DFT results

Compound & Symmetry & Method & Result \\
\hline
CaAu$_3$ & #194 & r²SCAN & formation enthalpy -0.57 eV per atom \\
Tl$_2$Cr$_2$SiTe$_6$ & #12 & r2SCAN+rVV10 & magnitude of the spin contribution to the chromium magnetic moment in the presence of SOC 3.13 μ_B \\
InTiTe$_2$ & #164 & r2SCAN+rVV10 & imaginary part of the dielectric constant due to interband transitions at 3 eV 15; imaginary part of the dielectric constant due to interband transitions at 5 eV 8.2 \\
GdBrF$_2$ & #166 & r2SCAN+rVV10 & formation enthalpy -3.70 eV per atom \\
Ca$_2$Mg$_3$Rh & #166 & r²SCAN & volume 23.8 Å3/atom \\
ScMg$_2$Zn$_3$ & #164 & r²SCAN & Sc 3d contribution to N(E$_F$) in states per eV per Sc atom 0.73; Zn 3d contribution to N(E$_F$) in states per eV per Zn atom 0.006 \\
Sc$_4$MgCuGa$_2$ & #166 & r²SCAN & imaginary part of the dielectric constant due to interband transitions at 0.5 eV 34; imaginary part of the dielectric constant due to interband transitions at 0.75 eV 30; imaginary part of the dielectric constant due to interband transitions at 1 eV 21; imaginary part of the dielectric constant due to interband transitions at 1.25 eV 23; imaginary part of the dielectric constant due to interband transitions at 1.5 eV 25; imaginary part of the dielectric constant due to interband transitions at 2 eV 21 \\
PbTa3(PO4)6 & R3 & r2SCAN shifted to the HSE06 gap & n(0) 1.79; optical dielectric constant 3.19; refractive index at 589 nm 1.84; long-wavelength birefringence 0.005; double refraction for 589 nm light 0.004; photon energy hν at the 1 per micron onset of direct absorption 3.29 eV \\
C$_5$H$_7$N$_2$O$_3$PZn & #14 & r2SCAN+rVV10 & electron effective mass along [001] 2.0 m_0; m$_e$* along b 6.7 m_0 \\
In5ICl4 & C2/m & r2SCAN+rVV10 shifted to the HSE06 gap & calculated offset of the absorption onset above the band gap 0.08 eV; photon energy hν at the 10 per micron onset of direct absorption 2.39 eV; direct optical absorption coefficient α at λ = 589 nm 2.7 per μm; limiting efficiency of a 0.5-micrometre-thick solar cell based on the direct absorption spectrum 28.4 % \\
ScZn$_3$ & #63 & r²SCAN & Sc 3d contribution to N(E$_F$) in states per eV per Sc atom 0.99; Zn 3d contribution to N(E$_F$) in states per eV per Zn atom 0.010 \\
AgPO$_4$ & #15 & r²SCAN & ⟨V$_{Bader}$⟩(Ag) 16.2 Å^3; ⟨V$_{Bader}$⟩(P) 2.8 Å^3; ⟨V$_{Bader}$⟩(O) 15.6 Å^3 \\